Simulation summary

compound	space group	system	method	result
Ag2Cu3NiSn2	#6	(001) in-plane biaxial strain of -1.2%	PBE	largest Cu–ligand distance in the first coordination shell 3.236 angstrom; strain component in the direction normal to (001) 1.728 %
In2PAs	#160	uniaxial [11-20] strain of +1%	LAK	E_strain 0.775 meV/atom; σ_uniaxial (tensile > 0) 0.856 GPa
Mg2PCl	R3m	-	PBE	volume per atom 26.0 Å^3/atom
ZrSiC2	R3m	on the lattice of NbSiC2	vdW-DF	calculated direct gap Eg,dir 1.013 eV
CdHgZnS3	#156	-	GW (G0W0@PBEsol)	calculated band gap 1.01 eV
LiSrIn3P4	#215	-	PBEsol	c44 12.94 GPa; νH 0.382; longitudinal acoustic velocity (polycrystalline average) 4.185 km s⁻¹; transverse sound velocity vt of the polycrystalline aggregate 1.826 km s⁻¹; Debye temperature ΘD from the average sound velocity 207.7 K
Ni2InSb	#4	at 9 GPa	r2SCAN	mean density of states in a window of roughly ±0.2 eV centred on EF 0.388 states/eV per atom
SnSiC2	#115	(100) in-plane biaxial strain of +1%	PBEsol	static εr 12.5